Computed values

We ran drift-diffusion with the PBEsol/HSE06 barrier on the TiN-gated HfO2/SiO2 stack (t_HfO2 = 2.9 nm, t_SiO2 = 0.4 nm, Al ×1 and Y ×1 in cap plane, Pt ×1 and Ru ×1 in contact plane) and found that its threshold voltage V_th is 0.511 V and its channel charge density is 2.82 10¹²/cm².
We ran GGA-PBE on CsNi4S4 (Cmmm) and found that its mean atomic volume is 23 Å³ per atom.
When CsCu2S2 (I4/mmm) is calculated with GGA-PBE, the formation energy from the elements is -0.6 eV per atom.
When K2NiF4-type FeO4Sr2 is calculated with r²SCAN+U, the crystallographic density D_x is 5.30 g/cm^3, the formation energy with respect to competing phases is -21 meV/atom and the DOS at the Fermi level is 0.09 per eV per atom.
When Si: silicon with 3 P added and 4 Si removed, in charge state +1, structure f8c87c is calculated with our DFT code (PBEsol), the E − E_initial is -1.75 eV.
We ran r2SCAN meta-GGA on the (2 1 0) surface of P2Ti (Pnma) and found that its surface energy per unit area is 1.1 J m-2.
Measurements on Ga2O3 (C2/m) find a band gap of 4.8 eV (approximate). When monoclinic Ga2O3 is calculated with r2SCAN meta-GGA, the calculated band gap is 3.0 eV.
When As2CuMg2 (P3m1) is calculated with r2SCAN meta-GGA, the mean atomic volume is 19 Å³ per atom.
We ran HSE06, with the vacuum from r²SCAN+rVV10 on the (0 0 1) surface of Cl4In2MgO2 (C2/m) (against: CdTe) and found that its ionization energy (HSE06) is 8.93 eV and its depth of the HSE06 conduction band minimum below the vacuum level is 4.26 eV.
We ran GGA-PBE on AgSnSr (Pnma) and found that its mean atomic volume is 28 Å³ per atom.
We ran r2SCAN meta-GGA on BaGeO9Si3 (P-6c2) and found that its calculated band gap is 4.8 eV.
We ran r²SCAN+U on Cs3MnCrO8 (R3m) and found that its crystallographic density D_x is 4.09 g/cm^3 and its formation energy with respect to competing phases is 33 meV/atom.
We ran r2SCAN meta-GGA on GeSc (Cmcm) and found that its mean atomic volume is 19 Å³ per atom.
We ran r²SCAN+rVV10 on the (101) surface of LuHfH4 (P4/mmm) and found that its surface energy per unit area is 1.5 J m-2.
We ran VASP (LDA) on Si:As (45 nm, [As] = 5×10²⁰ cm⁻³) on Si:In ([In] = 6×10¹⁷ cm⁻³) after a 1250 °C/0.002 s anneal at 5× the interstitial level and found that its drive-in length is 3.09 nm, its sheet resistance is 120 Ω/sq, its abruptness at the junction is 0.442 nm/decade and its active dopant conc. (surface) is 27.9 10¹⁹ cm⁻³.
We ran r2SCAN meta-GGA on CuRhTe2 (P-3m1) and found that its magnetization M is 0.0 Bohr magnetons per atom.
When MgO/NiO/MgO/Pd(100) at +1.5% strain is calculated with VASP (PBE+U), the electronic work function φ is 3.32 eV, the ordering energy E_ord is 71.1 meV and the interfacial separation energy is 0.715 J m-2.
When As2CoFe (P21/m) is calculated with r2SCAN meta-GGA, the mean atomic volume is 13 Å³ per atom.
Experiment gives LiTaO3 (R3c) an electronic permittivity of 4.53 (single crystal, along c, 300 K, infrared reflectivity fit). We ran r2SCAN meta-GGA on ilmenite-type LiTaO3 (R-3) and found that its electronic part of the relative permittivity at the r²SCAN level is 3.87.
When CuI (F-43m) is calculated with r2SCAN meta-GGA, the magnetization M is 0.0 Bohr magnetons per atom.
We ran r2SCAN meta-GGA on BaO5Ra2Ti (P4mm) and found that its formation energy from the elements is -3.0 eV per atom.
When BaGe2Ru2 (Fddd) is calculated with GGA-PBE, the calculated band gap is 0.0 eV.
We ran VASP (PBE, initial state) on the NH-bridged silicon dimer terminated by H3C (left) and OCH3 (right) at a strain of +1% and found that its ΔE_B(O 1s) is 0.06 eV and its Si 2p binding energy shift of the left atom is 0.19 eV.
We ran drift-diffusion with the PBEsol barrier (HSE06 oxide band edges) on WC/HfO2/SiO2 (t_HfO2 = 1.4 nm, t_SiO2 = 0.7 nm, O plane with 3 N) and found that its threshold voltage V_th is 0.135 V and its channel charge density is 9.47 10¹²/cm².
We ran r2SCAN meta-GGA on Ni2TiAl (P63/mmc) and found that its magnetization M is 0.0 Bohr magnetons per atom.
We ran VASP (PBEsol, Makov-Payne) on Sn in Al30Ga14In4N48 at −1% strain and found that its energy depth of the (+/−) defect level is -0.290 eV and its correlation energy (U) is 0.661 eV.
We ran r²SCAN+rVV10 on the (111) surface of AcPd2Pb (Fm-3m) (remark: perhaps lowered by a distortion) and found that its surface energy per unit area is 0.8 J m-2.
When the (2 1 0) surface of AuLi2Sn (F-43m) is calculated with r2SCAN meta-GGA, the surface energy per unit area is 0.9 J m-2.
We ran r2SCAN meta-GGA on LaTbNi2Si4 (Amm2) and found that its crystallographic density D_x is 6.42 g/cm^3, its formation energy with respect to competing phases is 6 meV/atom and its DOS at the Fermi level is 0.38 per eV per atom.
When H_i in Cl4Cs2Pd (P4/mmm) is calculated with r²SCAN+rVV10, against HSE06's band edges, the deepest defect level measured from the nearest band edge is 1.60 eV, the donor level of interstitial hydrogen below the conduction-band minimum is 1.60 eV and the acceptor transition level relative to the valence band maximum is 2.79 eV.
We ran r²SCAN+rVV10 on the (1 0 2) surface of AlO4Sb (Pnc2) and found that its surface energy per unit area is 1.8 J m-2.
When the (100) surface of Pt2BeZn (Fm-3m) is calculated with GGA-PBE, the surface energy per unit area is 1.3 J m-2.